First-principles data

According to DFT-HSE06, orthorhombic CaVO3 (Pnma) has an average volume per atom of 10.7 Å3/atom.